Computed values

| formula | space group | theory | remark | computed VBM–CBM gap [eV] |
|---|---|---|---|---|
| RaBaZnN$_{2}$ | P4/nmm | HSE06 | - | 1.26 |
| β-Li$_{2}$TiO$_{3}$ | - | r2SCAN | - | 3.56 |
| HoZnBiO | P4/nmm | r2SCAN | 4f levels left out | 0.13 |
| SrH$_{2}$ | Fm$\bar{3}$m | DD-RSH-CAM with spin-orbit coupling | - | 3.01 |
| BaMg$_{2}$Bi$_{2}$ | P$\bar{3}$m1 | HSE06 | - | 1.06 |
| Li$_{5}$ReO$_{6}$ | C2/m | r2SCAN | - | 2.64 |
| BiBO3 | R-3c | HSE06 | - | 3.71 |
| LiSrAs | Pnma | r2SCAN+rVV10 | - | 1.44 |
| MgSb$_{2}$Se$_{4}$ | Fd$\bar{3}$m | HSE06 | - | 1.31 |
| CaICl | Pmn21 | r2SCAN+rVV10 | - | 4.25 |
| TlCa2AsTe4 | Cm | r2SCAN | - | 0.97 |
| MoRuGe | F$\bar{4}$3m | HSE06 | - | 0.11 |
| Li$_{3}$NbS$_{4}$ | I$\bar{4}$2m | DD-r2SCANH with spin-orbit coupling | - | 4.22 |
| HgGa4As4Se | R3m | HSE06 | - | 0.99 |
| Rb$_{2}$OTe | Cmc2$_{1}$ | HSE06 | - | 3.06 |
| LaZn2In2 | I4/mmm | r2SCAN | - | 0.00 |